{"formula": "loss of one H atom from adsorbed Si3H8 to the surface, forming SiH3SiHSiH3* and H*, on Si-terminated Mo3Si(110)", "xc": "harmonic transition-state theory on RPBE//rev-vdW-DF2", "remark": "it probably has a faster way to split", "log10 of the forward rate constant in s⁻¹ (200 °C)": 7.9, "log10 of the forward rate constant in s⁻¹ (300 °C)": 8.9, "log10 of the forward rate constant in s⁻¹ (400 °C)": 9.6, "log10 of the reaction probability per collision from the gas (300 °C)": -2.1}
{"formula": "OH-terminated α-cristobalite SiO2(101) bearing 4.9 single Si–OH groups per square nanometer", "case": "C atom (in C3H8Si; bonded to 2 H and Si) of the adsorbed product of the step O-SiMe3* + H → O-SiMe2(CH2)* + H2 (earlier: SiMe3(NMe2) binds at O-H and loses NMe2 as HNMe2), adsorbate coverage of 0.61 per nm²", "xc": "r2SCAN ΔSCF on r2SCAN+rVV10 geometries", "remark": "not checked against measurements; the product may have lower forms; less sure, as electrons probably drifted into a level that the hole pulls down; about the mean of a spin-split line", "core-level C 1s binding-energy shift (relative to C bonded to 3 H and Si in gaseous SiMe3(NMe2)) [eV]": 0.57, "final-state (screening) part of the C 1s shift (relative to C bonded to 3 H and Si in gaseous SiMe3(NMe2)) [eV]": -0.74}
{"formula": "gas-phase reaction Al(EtCp) → Al + EtCp", "xc": "ωB97M(2)//PBE0-D3(BJ)", "remark": "not checked against measurements", "reaction enthalpy at 298 K [kJ/mol]": 396.4}
{"formula": "amorphous InGaZnO4 with a low mass density of 4.75 g cm⁻³", "case": "In atom (with a share of the trapped electrons; neighbours O at 2.15, 2.17, 2.19 and 2.58 Å; nearest metal Ga at 2.65 Å; 1.97 Å from the defect) at an O vacancy holding one H (charge -1; as H on metal; the missing O was bonded to 2 In and 1 Ga; nearest metals Ga at 1.9 Å, In at 2.0 Å, In at 2.2 Å, Zn at 3.3 Å and Zn at 3.4 Å)", "xc": "r2SCAN ΔSCF", "remark": "not checked against measurements; a learned potential made the glass; the structure isn't a minimum in HSE06; metals trap two of the electrons, and in HSE06 such forms are almost never as stable as charge +1; without the cell's charged background, about 0.2 eV higher per unit of positive charge", "core-level In 3d binding-energy shift (relative to its element's mean in the defect-free film) [eV]": 0.09}